DFT results

compound	case	theory	remark	log10 of the lowest-barrier hop's rate per second (charge 0, H2 moves to another place, at 100 °C)	log10 of the lowest-barrier hop's rate per second (charge 0, H2 moves to another place, at 250 °C)	log10 of the lowest-barrier hop's rate per second (charge 0, H2 moves to another place, at 400 °C)
amorphous InGaZnO₄ (quenching rate = 270 K/ps) containing one interstitial H₂ molecule	void-adjacent site average	HSE06 (relaxed in HSE06) + transition-state theory with r2SCAN prefactors	a learned potential made the glass; not checked against measurements	2.9	5.6	7.1